Simulation summary

rhombohedral CsNi3Ge3Si (No. 166) (no spin) was studied in r2SCAN+rVV10, where its formation enthalpy equals -0.25 eV/atom. Within r2SCAN, hexagonal Fe3Co2Si3 (No. 193) is found to have a formation enthalpy of -0.30 eV/atom. hexagonal BeHfTe (No. 194) was studied in r2SCAN+rVV10, where its formation enthalpy equals -0.49 eV/atom. Within r2SCAN+rVV10, CsZnCoTe3 (C2221) is found to have a formation enthalpy of -0.47 eV/atom. Within HSE06+D3, monoclinic TlBi4In6AlS18 (No. 6) is found to have a formation enthalpy of -0.62 eV/atom. trigonal SrMg3Pt2Ga2 (No. 156) was studied in r2SCAN, where its formation enthalpy equals -0.67 eV/atom. Within r2SCAN, KLaNb4O12 (Amm2) is found to have a formation enthalpy of -3.02 eV/atom. Within r2SCAN, monoclinic Sc4TaC4 (No. 12) is found to have a formation enthalpy of -0.70 eV/atom. tetragonal LuCo2Si2 (No. 139) was studied in r2SCAN, where its formation enthalpy equals -0.74 eV/atom. Within r2SCAN, tetragonal Mo3Au2Si6 (No. 139) is found to have a formation enthalpy of -0.23 eV/atom. orthorhombic PbBiO2(IO3) (No. 39) was studied in r2SCAN+rVV10, where its formation enthalpy equals -0.92 eV/atom. Within HSE06, M-type HoTaO4 is found to have a formation enthalpy of -3.40 eV/atom.